Calculated properties

Compound; Case; Functional; Remark; Bond length d(Ir-H) [angstrom]; Shortest Ir-Ir bond distance [angstrom]; Maximum bond distance r_max(Ir–Ir) [angstrom]; Surface–adsorbate Ir–C bond length [angstrom]
bare (111)-oriented iridium surface; "surface Ir atom (bonded to H and 9 Ir, and to C of the adsorbate; 0.1 Å above the adsorbate-free surface's top heavy atom) beside reacted dicobalt hexacarbonyl tert-butylacetylene (split into C10H9Co2O4 (on Ir), 2 × CO (on Ir) and H (on Ir)), adsorbed at a surface density of 0.63 × 10¹⁴ per cm²"; r²SCAN+rVV10; other products may be lower; 1.86; 2.72; 2.79; 2.04